crystal & system & method & remark & projectile depth at 1.3 fs [angstrom] & projectile depth at 9.8 fs [angstrom] & projectile depth at 18.5 fs [angstrom] & projectile depth at 27.9 fs [angstrom] & projectile depth at 40.4 fs [angstrom] & projectile depth at 54.2 fs [angstrom] \\
\hline
F-Si(100)(2×1) with one Si-F bond on each dimer atom & one impact of a neutral 25 eV Kr atom, normal incidence, aimed 0.1 Å from the highest Si atom, on a line passing 0.59 Å from an F 1.5 Å above the top and 0.10 Å from an Si at the top, slab at 0 K, depths below the host's highest atom, negative above it & r2SCAN molecular dynamics & one trajectory, not a mean & -4.82 & -4.17 & -3.52 & -2.88 & -2.23 & -1.61 \\